First-principles data

- Cs4Hg3Zn3Ge2Se12 (space group C2): r2SCAN compression modulus 26 GPa
- Cs2RbCa2VMo2O12 (space group C2/c): r2SCAN shear modulus 22 GPa, Young's modulus E 56 GPa
- In8AsO8 (space group Fm-3m), (211) slab: PBEsol workfunction 4.72 eV
- alpha-GeSe (space group Pnma): HSE06 minimum vertical separation between the two lowest conduction bands near the CBM (HSE06, up to 5 eV) 0.09 eV, HSE06-calculated limited DOS effective mass of electrons 0.61 m₀